[DFT (PBEsol)] Pb₃SSeTe [C2/m, No. 12]: lowest optical phonon at the zone centre (negative if imaginary) = 25.65 cm⁻¹
[Stillinger-Weber (force field)] ordered Cd₀.₂₅Hg₀.₇₅Se₀.₅Te₀.₅ [R3m, No. 160]: lowest optical phonon at the zone centre (negative if imaginary) = 29.38 cm⁻¹
[rVV10] SnWMoS6 [Cm]: lowest optical phonon at the zone centre (negative if imaginary) = 37.94 cm⁻¹
[DFT (PBEsol)] LaNi₄Zn₂ [I4/mmm, No. 139]: lowest optical phonon at the zone centre (negative if imaginary) = 94.32 cm⁻¹
[DFT (PBEsol)] Ta₆NbCo₆ [R-3m, No. 166]: lowest optical phonon at the zone centre (negative if imaginary) = 66.21 cm⁻¹
[PET-OMat-S (machine-learned potential)] Co5Pt4Ni4 [I4/m]: lowest optical phonon at the zone centre (negative if imaginary) = 89.90 cm⁻¹
[EAM (force field)] Ni2CuAl [I-4m2]: lowest optical phonon at the zone centre (negative if imaginary) = 169.5 cm⁻¹
[PET-OMat-S (machine-learned potential)] Nb₃W₄Mo₄ [C2/m, No. 12]: lowest optical phonon at the zone centre (negative if imaginary) = 65.28 cm⁻¹
[PET-OMat-S (machine-learned potential)] Y₃RhGa₃Si₂ [P-62m, No. 189]: lowest optical phonon at the zone centre (negative if imaginary) = 118.1 cm⁻¹
[PET-OMat-S (machine-learned potential)] Cd5SSeTe3 [Cm]: lowest optical phonon at the zone centre (negative if imaginary) = 29.87 cm⁻¹
[DFT (PBEsol)] TiTaMn [I4mm, No. 107]: lowest optical phonon at the zone centre (negative if imaginary) = 183.5 cm⁻¹
[rVV10] Ni3GeTe2 [P63/mmc]: lowest optical phonon at the zone centre (negative if imaginary) = 19.97 cm⁻¹
[PET-MAD-S 1.6 (machine-learned potential)] CuI2Br [P21/m]: lowest optical phonon at the zone centre (negative if imaginary) = 26.57 cm⁻¹
[PET-OMat-S (machine-learned potential)] La₂FePdO₆ [R-3, No. 148] (remark: not the ground state): lowest optical phonon at the zone centre (negative if imaginary) = 28.28 cm⁻¹
[EAM (force field)] Ag₃Cu₄ [I4/mmm, No. 139]: lowest optical phonon at the zone centre (negative if imaginary) = 63.59 cm⁻¹
[DFT (PBEsol)] Pt₂PdIn₄ [R-3m, No. 166]: lowest optical phonon at the zone centre (negative if imaginary) = 63.64 cm⁻¹
[PET-OMat-S (machine-learned potential)] WCoPt [Imm2]: lowest optical phonon at the zone centre (negative if imaginary) = 112.3 cm⁻¹
[MACE-MPA-0 (machine-learned potential)] Ti6CO2 [Pnnm]: lowest optical phonon at the zone centre (negative if imaginary) = 108.7 cm⁻¹
[DFT (PBEsol)] Cu2CoBr4 [I-42m]: lowest optical phonon at the zone centre (negative if imaginary) = 52.09 cm⁻¹
[PET-OMat-S (machine-learned potential)] Cu₃SbTe₄ [I-42m, No. 121]: lowest optical phonon at the zone centre (negative if imaginary) = 45.37 cm⁻¹
[PET-OMat-S+D3(BJ) (machine-learned potential)] ordered LiBr₀.₅I₀.₅ [Cm, No. 8]: lowest optical phonon at the zone centre (negative if imaginary) = 33.26 cm⁻¹
[DFT (PBEsol)] SrIn5 [Cmmm]: lowest optical phonon at the zone centre (negative if imaginary) = 35.15 cm⁻¹
[DFT (PBEsol)] Y₂Fe₃Si [P6₃/mmc, No. 194]: lowest optical phonon at the zone centre (negative if imaginary) = 95.72 cm⁻¹
[PET-OMat-S (machine-learned potential)] CoPd₂Al₃ [P4/mmm, No. 123]: lowest optical phonon at the zone centre (negative if imaginary) = 80.67 cm⁻¹